With optB88-vdW//rev-vdW-DF2, we obtain for the decomposition of adsorbed Ti(CH3)Cl3 to adsorbed Ti(CH2)Cl3 and adsorbed H on aluminum-terminated Al3Ti(110) with 17.1 preadsorbed aluminum atoms per square nanometer (periodic surface cell of 1.4 square nanometres) (remark: the same calculation in rev-vdW-DF2 missed its lab check on clean surfaces' barriers; the clean surface was searched harder than the layer; DFT didn't follow the whole path) a transition-state energy relative to that on the clean surface, both referenced to the gas phase of 0.75 eV. Calculations on the reaction SiH2I2* → SiH2I* + I* on Si-terminated tetragonal WSi2(112) precovered with 12.9 O per nm² (1.24 nm² cell) with RPBE//rev-vdW-DF2 (remark: the surface itself rearranges; may include a further rebuilding of the surface; only an estimate, as no saddle converged; it binds differently on the clean surface) yield a transition-state energy relative to that on the clean surface, both referenced to the gas phase of 1.63 eV. Calculations on the reaction RhCl3* → RhCl2* + Cl* on Al/Rh-terminated RhAl(110) precovered with 15.8 Rh per nm² (1.01 nm² cell) with r²SCAN+rVV10//rev-vdW-DF2 (remark: the same calculation in rev-vdW-DF2 missed its lab check on clean surfaces' barriers; the surface itself rearranges; the clean surface's value is doubtful) yield a transition-state energy relative to that on the clean surface, both referenced to the gas phase of -0.72 eV. With RPBE//rev-vdW-DF2, we obtain for the reaction SiCl4* → SiCl3* + Cl* on Si-terminated tetragonal MoSi2(112) precovered with 6.5 Br per nm² (1.24 nm² cell) (remark: the layer has a lower arrangement that the search missed; the surface itself rearranges; the layer rearranges into a higher form than its reference, and a lower one may exist; it binds differently on the clean surface) a transition-state energy relative to that on the clean surface, both referenced to the gas phase of 2.19 eV. Calculations on the reaction Ru(CH2CHCHCH2)(PhEt)* → Ru(CH2CHCHCH)(PhEt)* + H* on Ru(10-15) precovered with 5.9 O per nm² (1.69 nm² cell, PhEt: ethylbenzene) with rev-vdW-DF2 (remark: this method missed its lab check on clean surfaces' barriers; the layer rearranges into a higher form than its reference, and a lower one may exist; the search may have missed a lower arrangement of the layer; it binds differently on the clean surface) yield a transition-state energy relative to that on the clean surface, both referenced to the gas phase of 1.44 eV. With r²SCAN+rVV10//rev-vdW-DF2, we obtain for the reaction CoH(PF3)4* → CoH(PF3)3* + PF3* on Co/Si-terminated CoSi(100) precovered with 5.1 CH3 per nm² (periodic surface cell of 1.56 square nanometres) (remark: the same calculation in rev-vdW-DF2 missed its lab check on clean surfaces' barriers; only an estimate, as no saddle converged; the slab's lower magnetic state isn't used; the clean surface's value is doubtful) a transition-state energy relative to that on the clean surface, both referenced to the gas phase of 1.45 eV. Calculations on H2* → 2 H* on Si-terminated NiSi2(111) with 7.8 Cl atoms per nm² preadsorbed (periodic surface cell of 1.15 square nanometres) with r²SCAN+rVV10//rev-vdW-DF2 (remark: the same calculation in rev-vdW-DF2 missed its lab check on clean surfaces' barriers; a stray imaginary mode, so a lower structure may lie near; DFT didn't follow the whole path; it binds differently on the clean surface) yield a transition-state energy relative to that on the clean surface, both referenced to the gas phase of 0.31 eV. With RPBE//rev-vdW-DF2, we obtain for the SiH2N(CH3)2–H bond-breaking step SiH3N(CH3)2* → SiH2N(CH3)2* + H* on Si-terminated CoSi2(111) with 0.7 iPr-dad nm⁻² preadsorbed (1.49 nm² cell, iPr-dad: 1,4-diisopropyl-1,4-diazabutadiene) (remark: the clean surface was searched harder than the layer; the saddle is mainly another motion than the bond's breaking; the clean surface's cell may differ in width; the clean surface's value is doubtful) a transition-state energy relative to that on the clean surface, both referenced to the gas phase of 0.18 eV. Calculations on CH3CH(CH3)OH* dissociation to CH3CH(CH3)O* and H* on the Mo(110) surface at a Cp precoverage of 2.3 nm⁻² (periodic surface cell of 1.75 square nanometres) with r²SCAN+rVV10//rev-vdW-DF2 (remark: the same calculation in rev-vdW-DF2 missed its lab check on clean surfaces' barriers; the clean surface's cell may differ in width) yield a transition-state energy relative to that on the clean surface, both referenced to the gas phase of 0.21 eV. With optB88-vdW//rev-vdW-DF2, we obtain for the reaction Rh(acac)3* → Rh(acac)2* + acac* on Rh(111) precovered with 0.6 acac per nm² (1.57 nm² cell, acac: acetylacetonate) (remark: the same calculation in rev-vdW-DF2 missed its lab check on clean surfaces' barriers; an earlier saddle may be higher; the clean surface's value is doubtful) a transition-state energy relative to that on the clean surface, both referenced to the gas phase of 0.73 eV. Calculations on Si3H8* scission to SiH3SiHSiH3* + H* on Si-terminated IrSi (011) (axis convention b < a < c) precovered by 7.6 Si nm⁻² (periodic surface cell of 1.57 square nanometres) with r²SCAN+rVV10//rev-vdW-DF2 (remark: the same calculation in rev-vdW-DF2 missed its lab check on clean surfaces' barriers; it binds differently on the clean surface; the clean surface's value is doubtful) yield a transition-state energy relative to that on the clean surface, both referenced to the gas phase of 0.21 eV. Calculations on the reaction Al(CH3)* → Al* + CH3* on Al-terminated γ-TiAl(110) precovered with 11.0 C per nm² (1.37 nm² cell) with rev-vdW-DF2 (remark: this method missed its lab check on clean surfaces' barriers; the layer has a lower arrangement that the search missed; the saddle has no imaginary mode on a rigid slab; the surface itself rearranges; counts from the reactant's rearranged layer; may include a further rebuilding of the surface) yield a transition-state energy relative to that on the clean surface, both referenced to the gas phase of -0.71 eV. Calculations on the reaction Ir(CH2CHCH2)3* + O* → Ir(CH2CHCH2)2(CH2CCH2)* + OH* on Ir(211) precovered with 7.7 O per nm² (1.82 nm² cell) with r²SCAN+rVV10//rev-vdW-DF2 (remark: the same calculation in rev-vdW-DF2 missed its lab check on clean surfaces' barriers; the surface itself rearranges; the layer rearranges into a higher form than its reference, and a lower one may exist; it binds differently on the clean surface; the clean surface's cell may differ in width) yield a transition-state energy relative to that on the clean surface, both referenced to the gas phase of 2.59 eV. Calculations on the reaction Al(CH3)3* → Al(CH3)2* + CH3* on Al-terminated θ-CuAl2(001) precovered with 3.8 (Cp) per nm² (1.83 nm² cell) with optB88-vdW//rev-vdW-DF2 (remark: the same calculation in rev-vdW-DF2 missed its lab check on clean surfaces' barriers; the barrier may be far too high, as the path may not begin at the reactant's lowest pose; the surface itself rearranges; the layer rearranges into a higher form than its reference, and a lower one may exist; the search may have missed a lower arrangement of the layer; it binds differently on the clean surface; the clean surface's cell may differ in width) yield a transition-state energy relative to that on the clean surface, both referenced to the gas phase of 1.48 eV. Calculations on the reaction AlH(CH3)2* → Al(CH3)2* + H* on Al/Ir-terminated IrAl(110) precovered with 9.8 F per nm² (1.02 nm² cell) with r²SCAN+rVV10//rev-vdW-DF2 (remark: the same calculation in rev-vdW-DF2 missed its lab check on clean surfaces' barriers; the layer has a lower arrangement that the search missed; the saddle has no imaginary mode on a rigid slab; the surface itself rearranges; the layer rearranges into a higher form than its reference, and a lower one may exist; the search may have missed a lower arrangement of the layer; may include a further rebuilding of the surface; the clean surface was searched harder than the layer; the clean surface's value is doubtful; it binds differently on the clean surface) yield a transition-state energy relative to that on the clean surface, both referenced to the gas phase of -1.44 eV. With rev-vdW-DF2, we obtain for the reaction Al(CH3)3* → Al(CH3)2* + CH3* on Al-terminated RuAl(100) precovered with 3.1 (Cp) per nm² (periodic surface cell of 1.61 square nanometres) (remark: this method missed its lab check on clean surfaces' barriers; the barrier may be far too high, as the path may not begin at the reactant's lowest pose; it binds differently on the clean surface; the clean surface's cell may differ in width) a transition-state energy relative to that on the clean surface, both referenced to the gas phase of 1.48 eV. With rev-vdW-DF2, we obtain for the reaction Ni(CH2CHCH2)(Cp)* → Ni(CH2CHCH2)* + (Cp)* on Ni/Si-terminated NiSi(111) precovered with 5.2 Cl per nm² (1.16 nm² cell) (remark: this method missed its lab check on clean surfaces' barriers; the saddle has no imaginary mode on a rigid slab; the layer rearranges into a higher form than its reference, and a lower one may exist; the search may have missed a lower arrangement of the layer; the clean surface was searched harder than the layer; DFT didn't follow the whole path; it binds differently on the clean surface; the clean surface's value is doubtful) a transition-state energy relative to that on the clean surface, both referenced to the gas phase of 1.52 eV. With optB88-vdW//rev-vdW-DF2, we obtain for the reaction Si3H8* → SiH3SiHSiH3* + H* on Si-terminated C54-TiSi2(111) precovered with 4.4 CH3CH(CH3)O per nm² (1.36 nm² cell) (remark: the same calculation in rev-vdW-DF2 missed its lab check on clean surfaces' barriers; the layer has a lower arrangement that the search missed; the surface itself rearranges; counts from the reactant's rearranged layer; the top may be too high, as its layer is in a higher form than the reactant's; the search may have missed a lower arrangement of the layer; it binds differently on the clean surface; the clean surface's value is doubtful) a transition-state energy relative to that on the clean surface, both referenced to the gas phase of 2.43 eV. With rev-vdW-DF2, we obtain for the reaction NiCl2* + Si* → NiCl* + SiCl* on Ni-terminated δ-Ni2Si(100) (axes b < a < c) precovered with 13.4 Si per nm² (1.05 nm² cell) (remark: this method missed its lab check on clean surfaces' barriers; the clean surface's value is doubtful; the barrier may be too low, as DFT didn't follow the whole path) a transition-state energy relative to that on the clean surface, both referenced to the gas phase of 0.83 eV. Calculations on the reaction Si2H6* + F* → SiH3SiH2* + HF* on Si-terminated PtSi(011) (axes b < a < c) precovered with 5.1 F per nm² (periodic surface cell of 1.58 square nanometres) with optB88-vdW//rev-vdW-DF2 (remark: the same calculation in rev-vdW-DF2 missed its lab check on clean surfaces' barriers; the surface itself rearranges; only an estimate, as no saddle converged; the clean surface's value is doubtful) yield a transition-state energy relative to that on the clean surface, both referenced to the gas phase of 1.44 eV. Calculations on AlH(CH3)2* → Al(CH3)2* + H* on Br-precovered, Al-terminated Al3Ta(110) (7.2 Br/nm²) (periodic surface cell of 1.4 square nanometres) with optB88-vdW//rev-vdW-DF2 (remark: the same calculation in rev-vdW-DF2 missed its lab check on clean surfaces' barriers; the layer has a lower arrangement that the search missed; the barrier may be too high, as the path starts above the reactants' lowest state; the saddle has no imaginary mode on a rigid slab; the surface itself rearranges; counts from the reactant's rearranged layer; the top may be too high, as its layer is in a higher form than the reactant's; may include a further rebuilding of the surface; it binds differently on the clean surface) yield a transition-state energy relative to that on the clean surface, both referenced to the gas phase of 1.27 eV.